β-Cd(OH)2: calculated and measured properties

Density
- measured: 4790 kg/m³, or 4.79 g/cm³ (trigonal, 288 K)
- measured: 4.8 g/cm³ (298 K)
- calculated, r²SCAN+D3: 4.99 g/cm³
- calculated, r²SCAN+D3(BJ): 4.987 g/cm³
- calculated, PBE+D3(BJ): 4.853 g/cm³
- calculated, r²SCAN+rVV10: 5.01 g/cm³
- calculated, r²SCAN: 4.87 g/cm³
- calculated, rev-vdW-DF2: 4.845 g/cm³
- calculated, r²SCAN+D4: 4.97 g/cm³

Lattice constant a
- measured: 3.475 Å
- measured: 3.48 Å (CdI2 type)
- calculated, r²SCAN+D3(BJ): 3.512 Å
- calculated, r²SCAN+rVV10: 3.511 Å
- calculated, PBE+D3(BJ): 3.553 Å
- calculated, rev-vdW-DF2: 3.545 Å

Formation energy
- measured: -560.7 kJ/mol, or -1.162 eV/atom (formation enthalpy, hexagonal, 298 K)
- measured: -571.6 kJ/mol, or -1.185 eV/atom (formation enthalpy, 298 K)
- measured: -133.26 kcal/mol, or -1.1557 eV/atom (formation enthalpy, 298 K)
- calculated, SevenNet-0+D3(BJ) (machine-learned potential): -1.113 eV/atom
- calculated, r²SCAN+rVV10: -1.187 eV/atom
- calculated, rev-vdW-DF2: -1.106 eV/atom
- calculated, vdW-DF-C09: -1.174 eV/atom
- calculated, PBE+D3(BJ): -1.074 eV/atom
- calculated, r²SCAN+D4: -1.181 eV/atom
- calculated, r²SCAN+D3: -1.176 eV/atom
- calculated, r²SCAN: -1.156 eV/atom
- calculated, LDA: -1.26 eV/atom